Computed values

C15 ZrCo2 (Fd-3m), (100) surface by BEEF-vdW, on RPBE's structures → adsorption energy ΔE_H calculated with the BEEF-vdW functional -0.68 eV, adsorption energy ΔE_S calculated with the BEEF-vdW functional -3.12 eV, BEEF-vdW adsorption energy of H relative to that of S 2.44 eV